Task: estimate the rev-vdW-DF2//r2SCAN+rVV10 result for the removal of one surface atom as NH3(g) on H adsorbed on clean cubic TaN(100), coverage 20.8 nm⁻² (0.77 nm^2 surface supercell) (remark: not checked against measurements; a rebuilt layer, which a real surface needn't reach; an upper bound; r2SCAN+rVV10's magnetism here may be an artefact; the slab may be too thin; the starting surface has a lower form).
Answer: removal energy (at the easiest site found, with any ligands taken from the surface) 4.67 eV

Task: estimate the RPBE//r2SCAN+rVV10 result for the removal of one surface atom as GeBr(g) on Ge(110), with one H on each top Ge atom, after replacing 2.2 H per nm² by Br (1.36 nm² cell) (remark: not checked against measurements; an upper bound).
Answer: removal energy (at the easiest site found, with any ligands taken from the surface) 3.05 eV

Task: estimate the rev-vdW-DF2//r2SCAN+rVV10 result for the removal of one surface atom as H2O(g) on HCl/wz-ZnO(10-10) adsorption system (3.0 molecules nm⁻², initially bare surface) (1.34 nm^2 surface supercell) (remark: not checked against measurements; an upper bound).
Answer: removal energy (at the easiest site found, with any ligands taken from the surface) 2.91 eV

Q: What does HSE06//r2SCAN+rVV10 give for the removal of one surface atom as H2O(g) on rearranged amorphous SiO₂ surface with free OH at an adsorbed HCl coverage of 2.8 nm⁻² (1.45 nm^2 surface supercell) (remark: not checked against measurements; a rebuilt layer, which a real surface needn't reach; an upper bound; one patch of a glass that a learned potential made)?
A: The removal energy (at the easiest site found, with any ligands taken from the surface) is 0.61 eV.